Simulation summary

Q³ α-cristobalite SiO2(101) surface (4.9 SiOH nm⁻²), band of the bend of CH bonded to two C and Ru (mixed with the C-C stretch of CH bonded to two C and Ru; the 3rd highest in wavenumber of 5 such; 2 modes per cell) at the reacting site after the step O-H* + RuCp2 → O-Ru(C5H5)* + CpH, cell area 1.6 nm² by DFT-PBEsol (remark: not checked against measurements; the product may have lower forms; rough, from few k-points) → absolute IR intensity A per cell (E ∥ surface, both directions summed) 1.7 km/mol
otherwise clean Si(001)-(2×1) surface, band of the Si-Si stretch of SiH bonded to Ge and two Si (mixed with the motion of the slab's own bonds; one mode per cell) at the reacting site after the step SiH2* → SiH* + H* (bridging neighbouring atoms of two dimers in one row (Si and Ge)), cell area 2.4 nm² by rev-vdW-DF2 (remark: not checked against measurements; the product may have lower forms) → infrared band strength per cell for out-of-plane polarisation 0.0 km/mol